## 4H-SiC, Pd on the Si site, 4H polytype, charge 0, spin 1, on the hexagonal site of Si, about Cs symmetry, nucleus: C with 3 Si at 1.85 Å and 1 Pd at 2.08 Å, 2.08 Å from the atom with the most spin
hybrid DFT (HSE06) results
remark: the ground state is unsure
isotropic ¹³C hyperfine coupling a: 24.6 MHz
axial ¹³C hyperfine coupling b (A∥ = a + 2b): 14.8 MHz
net spin on the atom (in its Voronoi cell): 0.336 electrons
net s spin on the atom (in its PAW sphere): 0.012 electrons
net p spin on the atom (in its PAW sphere): 0.174 electrons

## m-ZrO₂ (001) slab in vacuum (P21/c, 6 cation layers), 2×1 cell, bare, doped with 1 N for O and 1 F for O per 54 Å² cell, dopants in the outermost cation layer
PBEsol on r2SCAN+rVV10 geometries results
remark: the same calculation in r2SCAN+rVV10 missed its lab check
segregation energy from the film's middle (negative if favorable): -0.785 eV per N

## CuInP2S6-type monolayer of CuGaP2S6 at the transition state of uniform polarization reversal, polarization up, applied field D/ε0 normal to the layer, positive upward, frozen atoms
r2SCAN+rVV10 results
remark: not checked against measurements
energy relative to its polar form at -2 V/nm: 201.52 meV per 10-atom cell
energy relative to its polar form at -1 V/nm: 209.36 meV per 10-atom cell
energy relative to its polar form at -0.4 V/nm: 214.14 meV per 10-atom cell
energy relative to its polar form at 0 V/nm: 217.36 meV per 10-atom cell
energy relative to its polar form at 0.4 V/nm: 220.60 meV per 10-atom cell
energy relative to its polar form at 1 V/nm: 225.50 meV per 10-atom cell

## gas-phase dissociative ionization e⁻ + MoCl4(thf)2 → MoCl4(thf)⁺ + THF + 2 e⁻, thf: tetrahydrofuran
B2GP-PLYP-D3(BJ)//ωB97X-D3(BJ) results
remark: not checked against measurements
thermochemical threshold energy at 0 K: 8.62 eV

## hydroxylated α-Al2O3(0001), with 15.3 bridging OH per nm², Cl atom (in Cl5Ga2; bonded to 2 Ga) of the adsorbed product of the step O-H* + Ga2Cl6 → O-Ga2Cl5* + HCl, coverage 0.73 per nm²
PBEsol ΔSCF on r2SCAN+rVV10 geometries results
remark: its lab check passed, but had no case like this; the product may have lower forms
core-level Cl 2p3/2 binding energy (from the vacuum level of the adsorbate-free surface, calibrated to one measured line): 203.11 eV

## reaction Mo(N(CH3)2)4* → Mo(CH3NCH2)(N(CH3)2)3* + H* on Si-terminated Mo5Si3(110)
rev-vdW-DF2 results
remark: this method missed its lab check
activation barrier from the adsorbed reactant: 0.99 eV
energy of the transition state relative to the gas-phase reactant: -1.49 eV

## gas-phase protolysis Sn(N(CH₃)₂)4 + N₂H₄ → Sn(N(CH₃)₂)3(NH₂NH) + HN(CH₃)₂
r2SCAN-D4//ωB97X-D3(BJ) results
reaction enthalpy at 298 K: 1.9 kJ/mol

## WZ Al₀.₈₆Sc₀.₁₄N(0001) between N-terminated MoN(0001) plates with no voltage across them, 8 cation planes thick, ordered alloy with zigzag chains of the rarer cation, NiAs-type MoN strained to fit the film, abrupt single-domain model, at the interface that the polarization points away from
r2SCAN+rVV10 results
remark: not checked against measurements; an electrode reconstructed
distance from the film's outermost cations to the electrode's first plane: 2.08 Å
buckling of the electrode's first plane: 0.17 Å
Bader charge of the nearer half of the electrode: -2.62 e/nm²
mean Bader charge of the film's outermost N: -1.57 e
greatest height of the film's N beyond its outermost cations: 0.70 Å

## tetragonal Al₃Os₂ (I4/mmm), substrate-free layer, 1.32 nm thick, parallel to the (110) plane, number of atomic layers N = 6
RPBE on rescaled r2SCAN geometries results
remark: this method missed its lab check on elements' work functions
work function: 4.70 eV

## first transition state for cleavage of the Si–Ge bond in the SiGe cluster model SiH₂(GeH₃)-GeH₃ by OH⁻ in aqueous solution, 2 further explicit waters, etchant at 1 mol/L, associative path; at this point: Si-O forms
ωB97M-V/SMD//B3LYP-D4 results
Si-Ge Wiberg bond order (bond to the leaving group): 0.99
intrinsic atomic orbital charge on the central Si: 0.36 e
intrinsic atomic orbital charge on the leaving Ge: 0.22 e
Si-O Wiberg bond order (forming bond): 0.14

## oxidative addition reaction Rh(Me-amd)(CO)₂(g) + HBr(g) → RhH(Me-amd)Br(CO)₂(g), Me-amd: N,N'-dimethylacetamidinate
ωB97X-D3(BJ) results
Hirshfeld charge on the Rh in the first reactant: 0.22 e
Br-H distance (reacting bond in the second reactant): 1.42 Å
Br-H Mayer bond order (reacting bond in the second reactant): 0.99
Hirshfeld charge on the Br in the second reactant: -0.10 e

## Si₃N₄(0001) (β phase, NH₂: 6.0 nm⁻², NH: 6.0 nm⁻²), C atom (in a molecule with no bond to the surface; bonded to 2 H, O and C; one of 4 alike) of intact adsorbed Si(OEt)4, adsorption density 0.67 nm⁻²
PBEsol ΔSCF on r2SCAN+rVV10 geometries results
remark: not checked against measurements
core-level C 1s binding-energy shift (relative to C bonded to 2 H, O and C in gaseous Si(OEt)4): -1.03 eV

## breaking of the Ta-O bond in a cluster model of Ta₂O₅, TaO(OH)₂-OTaO(OH)₂, on reaction with H₃PO₄ in the aqueous phase, explicit solvation by 4 further H2O, 1 mol dm⁻³ etchant, mechanism in which the metal first coordinates the new ligand
ωB97M-V/C-PCM//B3LYP-D4 results
remark: this method missed its lab check; the metal has fewer neighbors than in many solids, so may react far more easily than its film; the metal may hold too few waters; ωB97M-V's barriers on metals are below measured ones; forms with a further bridge, which can be much lower, were left out
Gibbs energy barrier at 25 °C (largest rise from the reactants or any minimum reached first): 76.4 kJ/mol
log10 of the Eyring rate per bond in s⁻¹ (25 °C, 1 mol/L of etchant): -0.6

## cubic BAs, interstitial Ti, most stable configuration on the diffusion path
hybrid DFT (HSE06) results
remark: not checked against measurements
relaxation volume (charge +1, Fermi level at the valence band top): 17.1 Å³
relaxation volume (charge +1, Fermi level at the conduction band bottom): 16.0 Å³

## Pd2Si (P-62m), interstitial He, most stable site, He next to 9 Pd and 2 Si, host Si displaced off the lattice sites
DFT (r2SCAN) results
vibrational energy ħω of He in the fixed host (lowest of three modes): 48 meV
vibrational energy ħω of He in the fixed host (middle of three modes): 48 meV
vibrational energy ħω of He in the fixed host (highest of three modes): 61 meV

## amorphous oxide of In and Zn in the atomic ratio 1:2, O atom (bonded to 4 Zn; 3.10 Å from the defect) at interstitial H (charge +1; as a hydroxyl; nearest metals Zn at 2.4 Å, Zn at 2.5 Å, Zn at 2.6 Å, Zn at 2.7 Å and In at 2.7 Å)
DFT (r2SCAN) results
remark: not checked against measurements; a learned potential made the glass; without the cell's charged background, about 0.2 eV higher per unit of positive charge; with the core hole its sign may differ
initial-state O 1s binding-energy shift (relative to its element's mean in the defect-free film): 0.20 eV
initial-state O 1s binding-energy shift (relative to the same atom without the defect): 0.13 eV

## Al(C₂H₅)₃···CH₃C(O)OH reactant complex on the gas-phase protonolysis pathway to Al(CH₃C(O)O)(C₂H₅)₂ + C₂H₆, 2S+1 = 1
ωB97X-D3(BJ) results
Al-C distance (bond that the reaction breaks): 2.02 Å
Al-C Mayer bond order (bond that the reaction breaks): 0.89
H-O distance (bond that the reaction breaks): 0.99 Å
H-O Mayer bond order (bond that the reaction breaks): 0.89
Al-O distance (bond that the reaction forms): 1.97 Å
Al-O Mayer bond order (bond that the reaction forms): 0.48

## wurtzite ZnO (P63mc), interstitial S, in the lowest form on its migration path
DFT (r2SCAN) results
remark: a rival form or path lies close; not checked against measurements
relaxation volume (charge +2, Fermi level at the valence band top): 28.4 Å³
relaxation volume (charge +2, Fermi level at the conduction band bottom): 31.7 Å³

## amorphous oxide of Ga and Zn in the atomic ratio 5:1, O atom (bonded to 3 Ga; 2.62 Å from the defect) at interstitial H (charge -1; as a hydroxyl; nearest metals Zn at 2.5 Å, Ga at 2.5 Å, Zn at 2.6 Å, Ga at 2.8 Å and Ga at 3.0 Å)
HSE06 on r2SCAN geometries results
remark: such values missed their lab check; a learned potential made the glass; metals trap two of the electrons
quadrupole coupling C_Q of ¹⁷O: 5.32 MHz

## gas-phase oxidative addition WCp2 + GeH4 → WH(GeH3)Cp2
transition-state theory with Eckart tunneling on r2SCAN-D4//ωB97X-D3(BJ) results
remark: the same calculation in ωB97M-V missed its lab check on rates; spin-contaminated; needs a change of spin, so may be far slower; another path, which needs no crossing of spins, may set the rate; may be far slower at low pressure; strong spin-orbit coupling is left out
log10 of the rate constant in cm³ molecule⁻¹ s⁻¹ (100 °C, singlet path, high-pressure limit): -16.2
log10 of the rate constant in cm³ molecule⁻¹ s⁻¹ (200 °C, singlet path, high-pressure limit): -15.5
log10 of the rate constant in cm³ molecule⁻¹ s⁻¹ (300 °C, singlet path, high-pressure limit): -14.9
log10 of the rate constant in cm³ molecule⁻¹ s⁻¹ (400 °C, singlet path, high-pressure limit): -14.5

## α-cristobalite SiO2(101) with 4.9 single silanols per nm², band of the skeletal bend at CH bonded to two C and O (mixed with the skeletal bend at Al bonded to C and three O; rock of CH3 bonded to C; one mode per cell) at the reacting site after the step O-SiMe3* + AlMe2(OiPr) → O-AlMe(OiPr)* + SiMe4 (earlier: SiMe3(NMe2) binds at O-H and loses NMe2 as HNMe2), 1.6 nm² cell
rev-vdW-DF2 results
remark: such values missed their lab check in r2SCAN+rVV10; the product may have lower forms
harmonic wavenumber: 423 cm-1

## amorphous indium gallium zinc oxide with an atomic ratio of In:Ga:Zn = 1:4:1, O atom (bonded to 1 In and 3 Zn; 3.38 Å from the defect) at interstitial H (charge -1; as a hydroxyl; nearest metals Ga at 2.5 Å, Zn at 2.5 Å, Ga at 2.5 Å, Ga at 2.5 Å and Ga at 2.7 Å)
DFT (r2SCAN) results
remark: such values missed their lab check; a learned potential made the glass; metals trap two of the electrons, and in HSE06 such forms are almost never as stable as charge +1; includes a lasting rearrangement of the glass
quadrupole coupling C_Q of ¹⁷O: 2.03 MHz
field-gradient asymmetry η: 0.56

## baddeleyite-type HfO₂, S on the O site neighboring Sr on the Hf site, charge -2, on the O site with 3 Hf at 2.04 to 2.14 Å, atom: Sr with 6 O at 2.28 to 2.51 Å and 1 S at 2.77 Å, part of the defect
r2SCAN ΔSCF results
remark: such values missed their lab check, which had only other elements
core-level Sr 3d binding-energy shift (relative to Sr on Hf's site at charge -2): 0.18 eV
initial-state part of the Sr 3d shift (relative to Sr on Hf's site at charge -2): 0.26 eV
final-state (screening) part of the Sr 3d shift (relative to Sr on Hf's site at charge -2): -0.08 eV

## SiF₃-Si(SiH₃)₂GeH₃/OH⁻ etch reaction (SiGe cluster model, Si-Si bond breaking, aqueous), associative alternative to the lowest reaction path identified, at 1 M etchant with 3 more explicit waters
PBE0-D3(BJ)/SMD//B3LYP-D4 results
remark: this method missed its lab check; rough, as a constrained structure stands in for a saddle
Gibbs energy barrier at 25 °C (largest rise from the reactants or any minimum reached first): 41.8 kJ/mol

## fluorine incorporated in place of oxygen in an amorphous In-Zn-O network (In-to-Zn ratio of 5 to 1), on a threefold-coordinated O site with In neighbors at 2.04, 2.06 and 2.08 Å in the pristine host
HSE06 (relaxed in HSE06) results
remark: a learned potential made the glass; not checked against measurements; one site in one model; one of its charges may have a lower form; the ion has left its site, so it's more like an interstitial near a neutral vacancy; it settled at another place or with other bonds
transition level below conduction band (+1/-1): -0.92 eV

## amorphous InGaZnO₄ with 6.9 OH/nm², band of the Si-O stretch of O bonded to Ga and Si (one mode per cell) at the reacting site after the step O-H* + Si2Cl6 → O-Si(SiCl3)Cl2* + HCl (SiCl3 = trichlorosilyl), cell covering 1.2 square nanometres
r2SCAN+rVV10 results
remark: not checked against measurements; one small patch, and a learned potential made the glass; the product may have lower forms
infrared intensity (per cell, field normal to the surface): 35 km/mol

## Co diffusion along the coincidence interface of Cu(111) with β-Si₃N₄(0001), surface cell ratio 9:1, misorientation 0°, ε1 = -0.3% and ε2 = -0.3% in Si₃N₄
DFT (PBEsol) results
remark: the same calculation in r2SCAN missed its lab check; an idealized interface
migration barrier of the pair of substitutional Co and a vacancy on Cu sites (along [-101]): 1.53 eV
migration barrier of the pair of substitutional Co and a vacancy on Cu sites (along [1-21]): 1.53 eV
migration barrier of the Co interstitial or interstitialcy (along [-101]): 2.15 eV
migration barrier of the Co interstitial or interstitialcy (along [1-21]): 2.15 eV

## C on O's site with added H near the interface of amorphous Al2O3 on amorphous InGaZn4O7, 1.9 Å into the amorphous InGaZn4O7 from interface 1
DFT (r2SCAN) results
remark: one site in one model; includes a wider rearrangement of the stack; the passivant doesn't stay bonded at the defect; not checked against measurements
binding energy (positive if bound) relative to a free H atom (charge +4 before and after): 1.51 eV
binding energy (positive if bound) relative to a free H atom (charge 0 before and after): 3.65 eV

## amorphous Ga-Zn oxide (Ga:Zn = 1:1), O atom (of a hydroxyl; neighbours Zn at 1.96 Å (which has 5 O), Zn at 2.08 Å (4 O); H at 0.970 Å; 0.97 Å from the defect) at interstitial H (charge -1; as a hydroxyl; nearest metals Ga at 2.5 Å, Zn at 2.6 Å, Zn at 2.8 Å, Zn at 2.8 Å and Ga at 3.1 Å)
HSE06 ΔSCF on r2SCAN geometries results
remark: a learned potential made the glass; metals trap two of the electrons; includes a lasting rearrangement of the glass; without the cell's charged background, about 0.2 eV higher per unit of positive charge
core-level O 1s binding-energy shift (relative to its element's mean in the defect-free film): 0.00 eV

## uncoated hexagonal La₂O₃ (0001), ordered monolayer of the sulfonic acid C4H10O3S (R-SO3H → RSO3* + H*, R = butyl, H* on a surface anion), 4.99 molecules per square nanometre, with 2 in the computational cell
rev-vdW-DF2 results
remark: this kind of calculation missed its lab check; such tilts were far too large; includes a rearrangement of the surface
mean tilt of the tails from the surface normal: 20.5 degrees

## interstitial C at the coincidence interface of tetragonal MoSi2(110) with N-terminated WC-type TaN(0001), one solute atom per 0.71 nm², matched at 4:9 surface cells, rotated by 0.1°, TaN strained by 2.8% and 2.5%
DFT (r2SCAN) results
remark: not checked against measurements; an idealized interface, with no sites tried inside the TaN; the fracture surfaces are metastable; the host has moments that may be an artifact
free-surface segregation energy from an interstitial site in bulk MoSi2 (negative if bound) (solute on the MoSi2 fracture surface): -4.82 eV

## Si(100)-(2×1), with one H on each dimer atom, band of the symmetric Si-C stretch of CH3 bonded to Si (mixed with the bend of SiH bonded to three Si; one mode per cell) at the reacting site after the step Si-H* + SiMe3Cl → Si-SiMe3* + HCl, 1.2 nm² cell
r2SCAN+rVV10 results
remark: not checked against measurements; the product may have lower forms
infrared intensity (per cell, field normal to the surface): 4.7 km/mol